Computed values

Compound, Space group, System, Theory, Remark, Result
CuPd2Zr(100) surface, Pmmn, 6.8 Å slab, HISS+SOC, -, vacuum work function 4.13 eV
AlGaZn2La, -, "(100) thin film, t_film ≈ 10 Å, surface ∥ parent {100}_tet", hybrid DFT (HSE06), -, calculated E_gap 0.00 eV
Ta3HfSi2(110) surface, Fmm2, 4.4 Å slab, r²SCAN+SOC, -, D(E) averaged from about 0.2 eV below to about 0.2 eV above EF 0.708 states/eV per atom
iridium trioxide, R-3c, -, DFT-PBEsol, -, D(E) averaged from about 0.2 eV below to about 0.2 eV above EF 0.475 states/eV per atom
Rh4MgGe6, I-42m, -, rev-vdW-DF2, -, D(E) averaged from about 0.4 eV below to about 0.4 eV above EF 0.241 states/eV per atom
AgInHfS3, Cmcm, "(010) surface, 22.5 Å film", DFT-PBEsol, -, surface energy γ 0.30 J/m^2
Pt2Ti2S6TeSe, P1, -, r²SCAN+D3(BJ), -, shear modulus (VRH average) 25.27 GPa; Young's modulus (Voigt–Reuss–Hill average) 62.87 GPa; mixing energy relative to TiPtS3Se and TiPtS3Te in the Cm structure -0.019 meV per atom; Voigt-Reuss-Hill Poisson ratio ν_VRH 0.244
Ni2TiHfGe4, P4mm, -, GAM, -, D(E) averaged from about 0.4 eV below to about 0.4 eV above EF 0.673 states/eV per atom
Ga5Co2Sr(100) surface, Immm, 4.0 Å slab, r²SCAN+rVV10, -, surface energy γ 1.33 J/m^2
bcc vanadium(001) surface, -, 5.9 Å slab, r²SCAN+rVV10, doubtful, magnetic moment per atom 0.44 μB per atom
Ti4AgZn, P4/mmm, -, DFT (r2SCAN), -, cell volume per atom 16.6 Å³/atom
AuCsH3, I4/mmm, "Ba_{Cs} center, site fraction 1/6", DFT (r2SCAN), -, ΔE_sub -0.12 eV
Cu2CaO3, Pmmn, "Li_{Ca} center, site fraction 1/8", PET-OMat-S (machine-learned potential), -, ΔE_sub 2.78 eV
Zn6Ni5Co(010) surface, Cmmm, 5.8 Å slab, DFT-PBEsol, -, calculated E_gap 0.00 eV
AuAgK4Br10, P4mm, -, hybrid DFT (HSE06), -, ΔEf -1.06 eV per atom
GaAlMn2Ge2, Imma, -, DFT (r2SCAN), -, B0 95 GPa
Sc5AsSe5(100) surface, C2/m, 17.1 Å slab, N12, -, vacuum work function 3.47 eV
covellite CuS, P63/mmc, "neutral Cu vacancy (3-fold site), 36-atom cell, S-rich", DFT (r2SCAN), -, formation energy E_f 0.31 eV
CaLaAuZn, F-43m, "(110) surface, 10.3 Å film", HISS+SOC, -, vacuum work function 3.00 eV
Sn2AuSb, R-3m, -, DFT (r2SCAN), -, cell volume per atom 25.8 Å³/atom
AlSc5YN7, Cm, "O_{N} center (site 2 of 7), site fraction 1/14", DFT (LDA), -, calculated largest spacing between adjacent energy levels near the Fermi level 0.200 eV; calculated highest occupied to lowest unoccupied eigenvalue gap 0.000 eV
BiZn2ScO6, R3, "V_{Sc}^{×} center, 40-atom host supercell, chemical potentials taken from the elemental phases", hybrid DFT (HSE06), doubtful: it includes the strain energy of another functional's geometry, formation energy E_f 15.69 eV
InSc2S, -, "(11-20) thin film, ~9 Å thick, indexed on the ordered crystal's axes, outermost S replaced by O", DFT-PBEsol, -, vacuum work function 2.93 eV
Ba2Li2PSb(11-20) surface, P-6m2, 9.4 Å slab, DFT (r2SCAN), -, electron affinity χ 1.88 eV